Simulation summary

We ran HISS on interstitial oxygen near the interface between amorphous Al$_2$O$_3$ and bixbyite In$_2$O$_3$(001) (5.0 Å from interface 1 in a-Al$_2$O$_3$, coordinated by 2 Al and 1 O in the 0 charge state and by 3 Al in the -2 charge state) (remark: one site in one model; its depth differs with its charge; the same calculation in HSE06 missed its lab check) and found that its 0/-2 transition level above the VBM of bixbyite In$_2$O$_3$ is 2.60 eV.